Within r2SCAN meta-GGA, a pair made of oxygen-site fluorine and zirconium-site yttrium in HfZrO4 [Pc] (-2 charge state, polar o-phase, Hf and Zr ordered on alternate (001) planes, O site with O–Zr = 2.04–2.16 Å (×2) and O–Hf = 2.13 Å (×1)) (remark: such values missed their lab check, which had only other elements) is found to have an initial-state Zr 3d core-level binding energy shift relative to the pristine crystal for an atom 2.9 Å from the defect center of -1.07 eV, an initial-state Hf 4f core-level binding energy shift relative to the pristine crystal for an atom 3.0 Å from the defect center of -0.09 eV, an initial-state Hf 4f core-level binding energy shift relative to the pristine crystal for an atom 3.2 Å from the defect center of -0.17 eV, an initial-state Hf 4f core-level binding energy shift relative to the pristine crystal for an atom 3.6 Å from the defect center of -0.79 eV and an initial-state Zr 3d core-level binding energy shift relative to the pristine crystal for an atom 4.2 Å from the defect center of -0.81 eV.